A gallium vacancy defect in zinc-blende GaP (charge -1, spin 1, about C3v symmetry, nucleus: P with 4 Ga at 2.36 to 2.39 Å, 3.91 Å from the atom with the most spin, mean of 6 alike) was studied in r2SCAN on HSE06 geometries (remark: the isotropic part lacks core polarization), where its A_iso(³¹P) equals 19.7 MHz and its dipolar ³¹P hyperfine coupling T (A∥ = A_iso + 2T) equals 8.30 MHz.

A complex of a phosphorus atom occupying a carbon lattice site and a hydrogen interstitial defect in 4H-SiC (space group P6₃mc) (4H polytype, charge +1, spin 1/2, on the hexagonal site of C, about Cs symmetry, nucleus: P with 1 H at 1.72 Å and 4 Si at 2.15 to 2.18 Å, part of the defect, 1.72 Å from the atom with the most spin) was studied in DFT-HSE06 (remark: this charge is never the stable one; the isotropic part lacks core polarization), where its A_iso(³¹P) equals 128 MHz and its dipolar ³¹P hyperfine coupling T (A∥ = A_iso + 2T) equals 19.2 MHz.